Co2Ni4Cu3Pt (space group C2) was studied in PBEsol, where its electronic density of states near the Fermi level (within about 0.4 eV) equals 1.176 states/eV per atom, its spin polarisation of the electronic states near the Fermi level equals -49.73 %, its largest local magnetic moment (spin contribution) equals 1.684 μ_B and its ΔE_mix vs. Imm2 CoNi2Cu2 and Imm2 CoNi2Pt2 equals -8.223 meV/atom.
scheelite ZrGeO4 was studied in PBEsol, where its unit-cell parameter a equals 4.867 Å and its cell length c equals 10.54 Å. When it is measured, a = 4.871, c = 10.57 Å (scheelite).
Within PBEsol, SnSi3CGe3 (space group Amm2) (remark: without LO-TO splitting) is found to have a highest Γ-point phonon frequency of 640 cm^-1.
The (11-20) surface of V2AlN (space group P63/mmc) (7.1 Å film) was studied in PBEsol, where its electronic density of states near the Fermi level (within about 0.2 eV) equals 0.828 states/eV per atom.